Computed values

LaCu2Al (R-3m) / LAK / volume: 20.8 Å^3/atom
trigonal VHfTaC3 (P-3m1) / PBEsol / calculated energy band gap: 0.00 eV
rhombohedral Ca2RuGa3 (R-3m) / PBEsol / basal-plane ρλ: 13.23 10⁻¹⁶ Ω m² / ρλ product along [001]: 16.40 10⁻¹⁶ Ω m² / Voigt-Reuss-Hill Poisson ratio ν_VRH: 0.243 / longitudinal sound speed in the polycrystalline material: 5.139 km/s / isotropic aggregate V_S: 2.994 km/s / θ_D^el: 374.0 K
orthorhombic TiTaW6 (Amm2) / SevenNet-0 (machine-learned potential) (remark: without LO-TO splitting) / maximum zone-center phonon frequency (no LO-TO splitting): 212 cm-1
hexagonal ordered Nb2CSi0.5Sn0.5 (P-6m2) / r2SCAN / ΔE_f: -0.57 eV/atom
tetragonal SrNbO3 / mBEEF / calculated energy band gap: 0.00 eV
rhombohedral BaPd2Ga (R-3m) / PBEsol / volume: 22.8 Å^3/atom
Zr2RuIn (P4/mmm) / PBEsol / ΔE_f: -0.44 eV/atom